At the transition-state theory on optB88-vdW//r²SCAN+rVV10 level, bis(cyclopentadienyl)dihydridomolybdenum adsorbed on amorphous HfO2 film surface with an areal OH density of 6.7/nm² (cell footprint 1.19 nm², gas pressure set to 10 Pa) (remark: not checked against measurements; one patch of a glass that a learned potential made) shows a log10 of the fractional coverage of physisorbed or chemisorbed intact molecules in equilibrium with the gas at 250 °C, not counting reactions of -0.7.